HSE06 predicts that LiNaAs2Te4 [R-3m] has a calculated band gap Eg of 1.23 eV.

r2SCAN, of the electrons alone gives AlBe2LiS4 [I-42m] a refractive index n of 2.132 and a birefringence magnitude of 0.014.